Calculated properties

[DFT (r2SCAN)] InPt2Ba (P63/mmc), (11-20) surface plane, thickness t = 11.6 Å: workfunction = 3.22 eV
[DFT (r2SCAN)] Cu3BaS3 (Pm-3n), neutral vacant sulfur site (VS), 28-atom cell, chemical potentials of the pure elements (remark: doubtful: two programs disagree under PBEsol): formation energy E_f = 2.61 eV